DFT results

We ran r²SCAN on HSE06 geometries on Ag on Zn's site next to interstitial H in wurtzite ZnO (P63mc) (charge +1, spin 1/2, about Cs symmetry) (remark: sensitive to the k-mesh) and found that its integrated spin density summed over all Ag sites is 0.33 electrons, its integrated spin density summed over all H sites is -0.01 electrons, its integrated spin density summed over all O sites is 0.62 electrons and its integrated spin density summed over all Zn sites is 0.06 electrons. We ran LAK on r²SCAN geometries on an O atom (bonded to 2 In and 1 Ga at 1.86 to 2.19 Å) in amorphous InGaO_x (In/Ga = 3/1) (defect-free, quenched sample 5) (remark: such values missed their lab check; a learned potential made the glass) and found that its oxygen-17 quadrupolar coupling C_Q is 3.72 MHz. We ran r²SCAN+rVV10 on single Ga atom on free-standing ML h-BN with an N-rich 5-7 tilt grain boundary (N-N bonds, misorientation 21.8°) (where it lands from above) and found that its net Bader charge of Ga is 1.13 e, its Hirshfeld magnetic moment of Ga is 0.72 μ_B, its net magnetic moment (spin) is 1 μ_B and its shortest Ga-N distance is 1.85 Å. When tetragonal (P4mm) PbZr0.5Ti0.5O3(001) sandwiched between short-circuited Al(001) electrodes (16 cation planes thick, ending in (Zr,Ti)O2 below and PbO above, ordered alloy, fcc Al strained to fit the film, abrupt single-domain model, polarized toward the top interface, at the interface that the polarization points toward) is calculated with r²SCAN+rVV10 (remark: not checked against measurements; an electrode reconstructed), the height of the first electrode layer above the film's outermost cations is 2.14 Å, the first-layer buckling of the electrode is 1.44 Å, the electrode Bader charge (half nearest the interface) is 1.94 e/nm², the mean O Bader charge (outermost O sites of the film) is -1.30 e and the maximum vertical offset Δz of the film's O from its outermost cations (positive toward the electrode) is -0.70 Å. We ran r2SCAN on Zn-site-doped InGaZnO4 (R3m, Y/(Y + Zn) = 6.25 at.%, N_Y = 7.7×10²⁰ cm⁻³) (crystal with Ga and Zn in separate layers, periodic array of neutral dopants, at the undoped r2SCAN lattice, site symmetry 3m) (remark: not checked against measurements) and found that its mean bond distance between the yttrium atom and its first neighbours is 2.136 Å, its length of the shortest bond to yttrium is 2.123 Å, its longest first-neighbour distance around the yttrium atom is 2.140 Å, its Y off-centering distance is 0.01 Å and its mean NN distance dNN of the replaced atom (undoped host) is 1.987 Å. We ran harmonic transition-state theory on RPBE//rev-vdW-DF2 on SiH2Cl2* → SiHCl2* + H* on Co/Si-terminated CoSi(100) with 3.4 preadsorbed CO per nm² (1.17 nm² cell) and found that its log10(kf/s⁻¹) at 200 °C is 10.3, its log10(kf/s⁻¹) at 300 °C is 10.9, its log10(kf/s⁻¹) at 400 °C is 11.2, its log10 of the backward rate constant in site⁻¹ s⁻¹ at 300 °C and unit coverages is 12.2 and its log₁₀ of the reaction probability per gas-surface collision at 300 °C, without blocking by the layer is -0.6. When an O atom (of a hydroxyl; neighbours In at 2.16 Å (which has 6 O), In at 2.23 Å (5 O), In at 2.51 Å (6 O); H at 0.988 Å; 0.99 Å from the defect) at interstitial H (charge +1; as a hydroxyl; nearest metals Ga at 2.6 Å, In at 2.6 Å, In at 2.8 Å, In at 3.0 Å and In at 3.3 Å) in amorphous In-Ga-Zn oxide (In:Ga:Zn = 4:1:1) (1 eV broadening, energy scale calibrated to ZnO's measured peak) is calculated with r²SCAN with a full core hole (remark: such values missed their lab check; a learned potential made the glass; the structure isn't a minimum in HSE06; includes a lasting rearrangement of the glass), the O K-edge absorption onset at a cross section of 0.25 Mb is 533.06 eV, the E_centroid (O K-edge XAS, 528–548 eV) is 539.24 eV, the O K-edge NEXAFS peak position (1st of 2) is 534.8 eV and the E_peak (O K-edge XAS, 2nd of 2 peaks) is 539.3 eV. We ran r2SCAN on a free-standing (0001) nanofilm (thickness 0.8 nm) of MoP (P-6m2) (5 atomic layers, both faces Mo-terminated, with 5.5 N atoms/nm² adsorbed in an ordered layer on the top face, 300 K, current along [11-20]) (remark: not checked against measurements) and found that its conductivity relative to bulk at the same constant relaxation time is 0.177. When Sc replacing B (Sc_B) in cubic BAs (charge 0, atom: As with 3 B at 2.10 Å and 1 Sc at 2.91 Å, 1.9 Å from the defect) is calculated with PBEsol ΔSCF on r²SCAN geometries (remark: such values missed their lab check; one k-point can split like atoms by about 0.3 eV), the change in arsenic 3d binding energy from its perfect-crystal value is -0.83 eV. When the reaction Ru(acac)3* → Ru(acac)2* + acac* on Al-terminated RuAl(100) precovered with 4.3 C2H5 per nm² (1.61 nm² cell, acac: acetylacetonate) is calculated with r²SCAN+rVV10//rev-vdW-DF2 (remark: the same calculation in rev-vdW-DF2 missed its lab check on clean surfaces' barriers; a lower path may have been missed; only an estimate, as no saddle converged), the activation energy from the adsorbed reactant is 1.88 eV and the transition-state level on the energy profile, with the gas-phase reactant as zero is 0.90 eV. We ran r²SCAN on r²SCAN+rVV10 geometries on an F atom (bonded to Si of the surface; one of 3 alike) of reacted ClF3 (split into Cl (on Si) and 3 × F (on Si)) on Si(100)-(2×1), with one F on each dimer atom (coverage 0.85 per nm²) (remark: other products may be lower) and found that its ground-state QTAIM charge of F is -0.85 e, its Bader charge on F in the core-hole state, including the charge of the hole is -0.05 e, its increase in the adsorbate's Bader electron population with the core hole (an overestimate of the charge transfer) is 0.13 and its peak-to-peak variation of the initial-state fluorine 1s shift among like atoms is 0.38 eV. We ran r²SCAN on r²SCAN+rVV10 geometries on a surface Ni atom (bonded to 5 Si, and to I and Ti of the adsorbate; level with the adsorbate-free surface's top heavy atom) beside intact adsorbed TiI4 on clean NiSi(010) surface (indexed in Pnma with b as the shortest axis) (coverage 0.89 per nm²) (remark: the thin slab distorts; the surface is metastable, as it has a lower form; partly dissociated, with a bond stretched by over 18%; at best metastable, as a reacted form is lower) and found that its ground-state QTAIM charge of Ni is -0.19 e and its Bader charge on Ni in the core-hole state, including the charge of the hole is 0.14 e. When an N atom (in C8H18N2W; bonded to C and W) of the adsorbed product of the step O-H* + O-W(NtBu)2(NMe2)* → (O)2W(NtBu)2* + HNMe2 (earlier: W(NtBu)2(NMe2)2 binds at O-H and loses NMe2 as HNMe2) on amorphous InGaZnO4 surface at a coverage of 6.9 OH per nm² (coverage 0.86 per nm²) is calculated with PBEsol ΔSCF on r²SCAN+rVV10 geometries (remark: its lab check passed, but had no case like this; one small patch, and a learned potential made the glass; the surface is metastable, as it has a lower form; the product may have lower forms), the N 1s binding energy (referenced to the vacuum level of the adsorbate-free surface, calibrated to one measured line) is 402.11 eV. We ran PBEsol ΔSCF on r²SCAN+rVV10 geometries on an I atom (in I3Ti; bonded to Ti, and to Co and Si of the surface) of reacted TiI4 (split into I3Ti (on Co and Si) and I (on Co and Si)) on bare CoSi2(111), ending in a Si-Co-Si trilayer (coverage 0.91 per nm²) (remark: its lab check passed, but had no case like this; other products may be lower) and found that its BE(I 3d5/2) relative to the Fermi edge with single-line experimental calibration is 619.66 eV. When the band of the twist of SiH2 bonded to three Ir (one mode per cell) at the reacting site before the step SiH3* → SiH2* + H* (earlier: SiH4 dissociates at its bond to H) on bare Ir(111) (1.0 nm² cell) is calculated with rev-vdW-DF2 (remark: such values missed their lab check in r2SCAN+rVV10; one H had left the Si atom beforehand, which the equation doesn't show), the wave number (harmonic) is 469 cm-1. We ran r2SCAN on a Ga atom (bonded to 4 O; 3.74 Å from the defect) at an O vacancy holding one H (charge -1; as H on metal; the missing O was bonded to 1 In and 2 Zn; nearest metals Zn at 1.6 Å, Zn at 1.8 Å, In at 1.8 Å, Zn at 2.8 Å and In at 2.9 Å) in amorphous indium gallium zinc oxide with an atomic ratio of In:Ga:Zn = 1:1:4 (remark: not checked against measurements; a learned potential made the glass; metals trap two of the electrons, and in HSE06 such forms are almost never as stable as charge +1; without the cell's charged background, about 0.2 eV higher per unit of positive charge; with the core hole its sign may differ) and found that its initial-state Ga 1s core-level binding energy shift relative to the Ga average in the defect-free film is 0.14 eV and its initial-state Ga 1s core-level binding energy shift relative to the same atom in the defect-free structure is 0.09 eV.